According to DFT (PBEsol), hexagonal BaSb (P-62m) has an incompressibility of 31 GPa.
At the PET-OMat-S (machine-learned potential) level, Ba6AlSbAs (P-6) shows an incompressibility of 22 GPa.